Computed values

## Mg2HgSe3 [Cc], (010) surface, 19.1 Å film
GGA-PBEsol results
computed electronic band gap: 1.48 eV

## CuGaOS [P21/c], (001) surface, 8.8 Å film
r²SCAN+SOC results
IP: 5.24 eV

## ZnCd$_4$S$_3$Se$_2$ [Cm, monoclinic]
r²SCAN+SOC results
CBM effective mass: 0.13 m_e

## NbHfVC$_3$ (11$\bar{2}$0) surface [P3m1, trigonal], slab thickness = 6.2 Å
GGA-PBEsol results
E$_{vac}$ − E$_F$: 3.86 eV

## clinopyroxene FeNaGe$_2$O$_6$ (001) surface, slab thickness = 7.9 Å
MS1 results
remark: not the ground state
net magnetization: 0.50 Bohr magnetons per atom

## Fe4Rh5Zn [P4/mmm], (101) surface, 11.6 Å film
GGA-PBEsol results
E$_{vac}$ − E$_F$: 4.22 eV

## AlCuCoTa (110) surface [F$\bar{4}$3m, cubic], slab thickness = 10.5 Å
EAM (force field) results
surface formation energy: 1.30 J m⁻²

## Ti$_4$Hf$_4$C$_5$ [R3m, rhombohedral], Mo atom occupying a Ti lattice site (3-fold site), doped with 6.25% molybdenum
r2SCAN meta-GGA results
remark: doubtful: the average over energy may be far from the value at the Fermi level itself, and can even change the other way
near-Fermi-level density of states (DOS, window half-width ≈ 0.4 eV): 0.399 states/eV per atom

## Cs2FeF6 [P-3m1], (11-20) surface, 12.2 Å film
GGA-PBEsol results
IP: 5.54 eV

## cerium diphosphide (010) surface [P2$_1$/c, monoclinic], slab thickness = 6.2 Å
GGA-PBEsol results
surface formation energy: 0.89 J m⁻²

## Ru$_3$CoSc$_4$C$_8$ [I$\bar{4}$2m, tetragonal]
HSE06 hybrid DFT results
E$_{form}$: -0.17 eV atom⁻¹

## ZrAsS (100) surface [Immm, orthorhombic], slab thickness = 3.6 Å
GGA-PBEsol results
E$_{vac}$ − E$_F$: 4.03 eV